Computed values

With r2SCAN+rVV10, we obtain for KPb2LaBr8 in P2/m a V$_{zz}$ at the La nucleus of 2.88 ×10²¹ V/m², a (V$_{xx}$ − V$_{yy}$)/V$_{zz}$ at the La site of 0.30, a magnitude of e²qQ/h at the La site of 14.4 MHz and a highest NQR transition frequency for La of 3.05 MHz.
With r2SCAN+rVV10, we obtain for KPbSnCl$_{5}$ in C2/c a V$_{zz}$ at the Sn nucleus of -9.47 ×10²¹ V/m² and a (V$_{xx}$ − V$_{yy}$)/V$_{zz}$ at the Sn site of 0.40.